HSE06 on r2SCAN+rVV10 geometries predicts that wurtzite Al0.75Sc0.25N with hafnium substituted on 6.25% of cation sites and a compensating cation-vacancy concentration of 2.08% of cation sites ((0001) film biaxially strained by 0%, one Al32Sc12Hf3N48 SQS, P reversal in 48 f.u., lowest path found, path unconstrained) has a calculated band gap (at the transition state) of 3.70 eV.
DFT-LDA predicts that zinc blende AlN co-doped with 8.33% Li and 8.33% P on the cation sites (zero external stress, random alloy modelled by one Al40Li4P4N48 SQS) (remark: the same calculation in HSE06 missed its lab check) has a calculated band gap (counting any defect levels) of 1.10 eV.
DFT-LDA predicts that wurtzite AlN with hafnium substituted on 6.25% of cation sites and a compensating cation-vacancy concentration of 2.08% of cation sites ((0001) growth plane, 0% biaxial strain, disorder represented by a single quasi-random Al44Hf3N48 supercell) (remark: the same calculation in HSE06 missed its lab check) has a calculated band gap (counting any defect levels) of 2.68 eV.
HSE06 on r2SCAN+rVV10 geometries gives polar Pca2₁ ZrO2 containing Sc on 12.5% of cation sites together with compensating O-site vacancies on 3.12% of O sites ((001) film biaxially strained by 0%, one Zr28Sc4O62 SQS, P reversal in 32 f.u., lowest path found, path unconstrained) a calculated band gap (at the transition state) of 5.38 eV.
HSE06 on r2SCAN+rVV10 geometries predicts that polar orthorhombic (Pca21) HfO2 with Al on 12.5% of the cation sites and Mo on 6.25% of the cation sites (stress-free, one quasi-random Hf26Al4Mo2O64 cell, uniform polarization reversal with oxygen crossing the cation planes, through Pbcm) has a calculated band gap (at the transition state) of 2.29 eV.
HSE06 on r2SCAN+rVV10 geometries gives ZrO2 (polar orthorhombic, No. 29) doped with Zn and Mo on 3.12% and 3.12% of the cation sites respectively (zero external stress, random alloy modelled by one Zr30ZnMoO64 SQS) (remark: not checked against measurements) a calculated band gap (counting any defect levels) of 3.10 eV.
HSE06 on r2SCAN+rVV10 geometries gives wurtzite AlN with As on 2.08% of the anion sites (stress-free, Al48N47As cell, uniform polarization reversal through the layered hexagonal structure) a calculated band gap (at the transition state) of 4.18 eV.
DFT-LDA gives rock salt ZnO with Sn on 4.17% of the cation sites and compensating vacancies on 4.17% of the cation sites (stress-free, one quasi-random Zn44Sn2O48 cell) (remark: the same calculation in HSE06 missed its lab check) a calculated band gap (counting any defect levels) of 1.05 eV.
HSE06 on r2SCAN+rVV10 geometries gives a perovskite cell of 8 BaZrO3 units with 1 of its barium atoms replaced by cadmium (zero stress, Pm) (remark: not checked against measurements) a calculated band gap of 4.66 eV.
r2SCAN meta-GGA gives In-doped layered hexagonal GaN (16.7% of cation sites, layers held flat) (εxx = εyy = -2% referred to the wurtzite phase's (0001) plane, one SQS realization, Ga40In8N48) (remark: the same calculation in HSE06 missed its lab check) a calculated band gap (counting any defect levels) of 1.77 eV.
HSE06 on r2SCAN+rVV10 geometries gives Lu-substituted wurtzite GaN (33.3% cation-site substitution) ((0001) film biaxially strained by -1%, one Ga32Lu16N48 SQS, P reversal in 48 f.u., lowest path found, path unconstrained) a calculated band gap (at the transition state) of 2.98 eV.
HSE06 on r2SCAN+rVV10 geometries gives polar Pca2₁ HfO2 containing Gd on 12.5% of cation sites together with compensating O-site vacancies on 3.12% of O sites (epitaxially strained to the (111) plane of the polar phase at -2% biaxial strain, in its own lowest-energy orientation, single Hf28Gd4O62 SQS) (remark: not checked against measurements; 4f levels left out) a calculated band gap (counting any defect levels) of 5.42 eV.